DFT results

formula  space group  method  result
Na₂PbPuS₄  P2/m, monoclinic  HSE06  calculated Eg (direct) 1.00 eV
LaRhIn₅  P4/mmm, tetragonal  r2SCAN  bare intraband plasma frequency ħω_p 4.76 eV; smallest eigenvalue of the unscreened plasma frequency tensor 4.08 eV; energy of the lowest plasmon mode 12.15 eV; negative of the ratio of the real to the imaginary part of the permittivity at 633 nm 0.15; total solar absorptance of an opaque surface 38 %; daylight transmittance of a 10 nm film 20 %
CsKCuBr4  P21/m  r2SCAN+rVV10  effective hole mass parallel to b 0.44 m₀; effective mass of holes in the [101] direction 12 m₀
HfBi₂  I4/mcm, tetragonal  r2SCAN+rVV10  interband ε2 at 3 eV 22; interband ε2 at 5 eV 10
Ba₅Mn₃O₁₂Cl  P6₃/m, hexagonal  r2SCAN+U  minimum manganese–oxygen bond distance d_min 1.69 Å; minimum barium–oxygen bond distance d_min 2.59 Å; minimum barium–chlorine bond distance d_min 3.29 Å
Tl₂ZnBr₄  P2₁/m, monoclinic  r2SCAN+rVV10  minimum zinc–bromine bond distance d_min 2.38 Å; minimum thallium–bromine bond distance d_min 3.25 Å
MgIn3Sn  P21/c  r2SCAN  indium 5s occupation number per atom 1.3; centroid of the occupied In 5s PDOS (EF = 0) -4.98 eV; indium 5p occupation number per atom 2.0; centroid of the occupied In 5p PDOS (EF = 0) -3.41 eV; tin 5s occupation number per atom 1.6; centroid of the occupied Sn 5s PDOS (EF = 0) -6.77 eV
W3MoTe6Se2  P-6m2  r2SCAN+rVV10  tellurium 5p occupation number per atom 4.1; Te 5p-band center vs. VBM (occupied states) -3.33 eV; selenium 4p occupation number per atom 4.2; Se 4p-band center vs. VBM (occupied states) -3.87 eV